Simulation summary

Calculations on the reaction C6H15Si* + H2O → C6H16OSi + H* at a full inhibitor layer of butyl(dimethylamino)dimethylsilane (bound by SiMe2(nBu)(NMe2) + H* → SiC6H15* + C2H7N; 2.5 per nm²) on a-HfO2 with a surface OH coverage of 6.7 per nm² (slab cell with a surface area of 1.19 nm²) with r²SCAN+rVV10 (remark: one patch of a glass that a learned potential made; other bonds change too) yield an interatomic distance across the newly formed H–O bond in the relaxed product of 0.97 Å.
With ωB97M-V//r²SCAN+rVV10, we obtain for the reaction O-[C3H9Si]* + Al(iBu)3 → O-Al(iBu)2* + [C3H9Si]iBu (Al(iBu)3 = triisobutylaluminium) at a full inhibitor layer of (dimethylamino)trimethylsilane (bound by SiMe3(NMe2) + H* → SiC3H9* + C2H7N; 2.8 per nm²) on a-SiO2 with a surface OH coverage of 4.1 per nm² (slab cell with a surface area of 1.45 nm²) (remark: not checked against measurements; from a constrained structure, not a true saddle; one patch of a glass that a learned potential made; the slab has a lower form) an E_TS relative to the separated reactants of 1.32 eV and an activation barrier from the adsorbed state of 2.14 eV.
With rev-vdW-DF2//r²SCAN+rVV10, we obtain for HfCl4 adsorbed on a full inhibitor layer of (dimethylamino)dimethyl(3,3,3-trifluoropropyl)silane (bound by SiMe2(C2H4CF3)(NMe2) → SiC6H13NF3* + CH3*; 1.3 per nm²) on clean W(110) surface (slab cell with a surface area of 1.48 nm²) (remark: not checked against measurements; the inhibitors move aside, over an unknown barrier) an adsorption energy of the intact molecule, negative when bound of -1.57 eV.
With r²SCAN+rVV10, we obtain for trimethylindium adsorbed on a full inhibitor layer of butanethiol (bound by BuSH → C4H9S* + ½ H2; 5.6 per nm²) on bare TiN(100) surface (slab cell with a surface area of 1.78 nm²) (remark: its electronic state is in doubt; the reference layer relaxed to a lower form) a d(In_mol···H_inh), shortest of 2.54 Å, an In height of the precursor above the pristine layer's top heavy atom of 2.9 Å and a q_Bader of the adsorbed molecule of -0.01 e.
With transition-state theory on optB88-vdW//r²SCAN+rVV10, we obtain for the reaction C8H18O3P* + H2O → OctPO3H2 + OH* at a full inhibitor layer of octylphosphonic acid (bound by OctPO3H2 → PC8H18O3* + ½ H2; 5.7 per nm²) on clean Ru(0001) surface (1.57 nm² supercell, gas pressure 10 Pa) (remark: r2SCAN+rVV10 missed its lab check on layers' densities and losses; a higher saddle may lie on the way; includes a rearrangement of the surface; other bonds change too) a log10 of the net rate per site in s⁻¹ at 150 °C, for this reaction in the absence of competing ones of -26.1, a log10 of the net rate per site in s⁻¹ at 250 °C, for this reaction in the absence of competing ones of -21.0, a log10 of the net rate per site in s⁻¹ at 350 °C, for this reaction in the absence of competing ones of -17.6 and a log10 of the net rate per site in s⁻¹ at 450 °C, for this reaction in the absence of competing ones of -15.2.
With r²SCAN+rVV10, we obtain for the reaction C8H18O3P* → C8H17* + HO3P* at a full inhibitor layer of octylphosphonic acid (bound by OctPO3H2 → PC8H18O3* + ½ H2; 5.4 per nm²) on clean Cu(111) surface (slab cell with a surface area of 1.48 nm²) (remark: this method missed its lab check on layers' densities and losses; a higher saddle may lie on the way; a surface atom is also pulled from its site; an unconfirmed saddle; other bonds change too) a kinetic barrier of 2.75 eV.